Simulation summary

With DFT (r2SCAN), we obtain for K₂HgCoF₆ in No. 12 a magnetic moment of 0.00 μB/atom.

With hybrid DFT (HSE06), we obtain for CsRbSn₂ in No. 15 a computed band gap of 1.19 eV.

With r²SCAN+U+rVV10, we obtain for ReNCl₄ in No. 79 a magnetic moment of 0.00 μB/atom.

Calculations on Fr₂TiF₆ in No. 166 with hybrid DFT (HSE06) yield a formation energy of -3.38 eV/atom.

Calculations on NaMoO₂ in No. 2 (start: r²SCAN) with GW (G0W0 from r²SCAN) yield a computed band gap of 2.01 eV.

Calculations on CaRhF₆ in No. 148 with DFT (r2SCAN) yield a density of 3.66 g/cm³ and a cohesive energy of 4.27 eV/atom.

Calculations on LiVO(O2)2 in Imm2 with DFT (PBE) yield a formation energy of -1.31 eV/atom.

With DFT (r2SCAN), we obtain for NaLiMn₂F₆ in No. 7 a magnetic moment of 0.00 μB/atom.

Calculations on Pd2BeSi in P21 (no spin) with DFT (r2SCAN) yield a formation energy of -0.54 eV/atom.

Calculations on Sr2CrO3Br in P4/nmm with r²SCAN+U+rVV10 yield a magnetic moment of 0.00 μB/atom.

Calculations on AuCd in Cmcm with DFT (r2SCAN) yield a density of 13.26 g/cm³, an energy above competing phases of 6 meV/atom, a cohesive energy of 2.46 eV/atom and a states at Fermi level of 0.28 per eV per atom. When AuCd (trigonal, P31m) is measured, the density is 14.02 g/cm³ (298 K, X-ray density, X-ray diffraction).

With DFT (r2SCAN), we obtain for WC in P63/mmc (no spin) a density of 15.90 g/cm³, a cohesive energy of 7.73 eV/atom and a states at Fermi level of 0.217 per eV per atom. When WC (hexagonal, P-6m2) is measured, the cohesive energy is 8.31 eV per atom (atomization energy from thermochemical data at 298 K). When WC (phase not stated) is measured, the density is 15.6 g/cm³ (ceramic, hot-pressed, W2C second phase present, Archimedes water immersion).